Simulation summary

| Compound | Symmetry | Case | Theory | Remark | Result |
|---|---|---|---|---|---|
| trigonal Cd2MgPAs | P3m1 | +2.4% axial strain in the [11-20] direction | MACE-MPA-0 (machine-learned potential) | - | E_strained − E_unstrained 0.981 meV atom⁻¹; axial stress under uniaxial loading (tensile positive) 0.630 GPa |
| MnP-type WP | - | biaxially strained by +1.5% in the (001) plane | PET-OMAD-S (machine-learned potential) | - | E_strained − E_unstrained 5.318 meV atom⁻¹; half-trace of the in-plane stress tensor (compression negative) 4.110 GPa |
| monoclinic MoRb2O4 | C2/m | +3% axial strain in the [100] direction | MACE-MPA-0 (machine-learned potential) | - | E_strained − E_unstrained 1.497 meV atom⁻¹; axial stress under uniaxial loading (tensile positive) 0.682 GPa |
| Al2AsPO8 | I-4 | +2.4% biaxial strain in the (001) plane | PBEsol | - | E_strained − E_unstrained 1.419 meV atom⁻¹; half-trace of the in-plane stress tensor (compression negative) 0.816 GPa |
| Co2PtNiSi4 | Pm | -1% biaxial strain in the (001) plane | PET-OMat-S (machine-learned potential) | - | E_strained − E_unstrained 2.322 meV atom⁻¹; half-trace of the in-plane stress tensor (compression negative) -2.979 GPa |
| Ti2TaPd3Si3 | Amm2 | +1.5% shear strain between [010] and [100] | MACE-MPA-0 (machine-learned potential) | - | E_strained − E_unstrained 1.224 meV atom⁻¹; shear stress component 1.752 GPa |
| Hg5Se4Te | I-4m2 | +1.5% uniaxial strain along [100] | optB88-vdW | - | E_strained − E_unstrained 0.683 meV atom⁻¹; axial stress under uniaxial loading (tensile positive) 0.458 GPa |
| trigonal ordered HgS0.5Se0.5 | P3m1 | biaxially strained by -2.25% in the (0001) plane | PBEsol | - | E_strained − E_unstrained 7.561 meV atom⁻¹; half-trace of the in-plane stress tensor (compression negative) -1.945 GPa |
| 3R-WS2 | R3m | -2.25% biaxial strain in the (0001) plane, other dimensions held | PET-OMat-S+D3(BJ) (machine-learned potential) | - | E_strained − E_unstrained 16.87 meV atom⁻¹; half-trace of the in-plane stress tensor (compression negative) -7.091 GPa |
| monoclinic ordered NiSi0.25Ge0.75 | Pm | biaxially strained by -1% in the (001) plane | PBE | doubtful | E_strained − E_unstrained 2.254 meV atom⁻¹ |
| 2H-Si0.5Ge0.5 | - | -1.5% axial strain in the [1-100] direction | PET-MAD-S 1.6 (machine-learned potential) | - | E_strained − E_unstrained 2.055 meV atom⁻¹; axial stress under uniaxial loading (tensile positive) -2.014 GPa |
| rhombohedral Ag2AuIrLu4 | R-3m | -3.6% [0001] uniaxial strain, lateral dimensions fixed | MACE-MPA-0 (machine-learned potential) | - | E_strained − E_unstrained 13.96 meV atom⁻¹; axial stress under uniaxial loading (tensile positive) -6.126 GPa |
| monoclinic HfMgSi2O7 | C2 | -1.5% axial strain in the [010] direction | MACE-MPA-0 (machine-learned potential) | - | E_strained − E_unstrained 1.321 meV atom⁻¹; axial stress under uniaxial loading (tensile positive) -2.364 GPa |
| hexagonal ordered W0.5Mo0.5S2 | P-6m2 | biaxially strained by +4.5% in the (0001) plane | LDA | - | E_strained − E_unstrained 59.74 meV atom⁻¹; half-trace of the in-plane stress tensor (compression negative) 11.84 GPa |
| orthorhombic AuTe2I | Pmma | biaxially strained by -3% in the (001) plane | LAK | - | E_strained − E_unstrained 12.02 meV atom⁻¹; half-trace of the in-plane stress tensor (compression negative) -1.869 GPa |
| LaEuP2O8 | I-4m2 | +2% biaxial strain in the (110) plane, other dimensions held | PET-OMat-S (machine-learned potential) | - | E_strained − E_unstrained 8.469 meV atom⁻¹; half-trace of the in-plane stress tensor (compression negative) 4.699 GPa |